Computed values

PBEsol predicts that Pd2AgZn (#225) (at 4 GPa) has a lowest optical phonon at the zone centre (negative if imaginary) of 155.5 cm⁻¹.
r²SCAN predicts that HgZn2Te3 (P3m1) has a lowest optical phonon at the zone centre (negative if imaginary) of 24.15 cm⁻¹.